First-principles data

Ga2GeSe2 [P3m1, trigonal]
functional: DFT-HSE06
calculated least direct gap: 1.05 eV

molybdenum dioxydifluoride (MoO2F2) [Fmm2, orthorhombic]
functional: r²SCAN+rVV10
net moment: 0.00 μB per atom